crystal; space group; theory; r2SCAN orbital moment on the atom with the largest magnetic moment [Bohr magnetons]
monoclinic FeOsF₈; C2/m, #12; r2SCAN with spin-orbit coupling in second variation; 0.018
PbSb2O6-type MnSb₂O₆; -; r2SCAN with spin-orbit coupling in second variation; -0.001
layered LiFeO2; R-3m; r2SCAN with spin-orbit coupling in second variation; 0.012
cubic Rb₂KFeF₆; -; r2SCAN with spin-orbit coupling in second variation; 0.008
RbMnCl3; P63/mmc; r2SCAN with spin-orbit coupling in second variation; 0.001
trigonal LaMnOsO₆; P312, #149; r2SCAN with spin-orbit coupling in second variation; -0.014